DFT results

rhombohedral In2Ag in R3m, rhombohedral, at a pressure of 0.5 GPa by DFT (PBE) -> volumetric change -1.150 %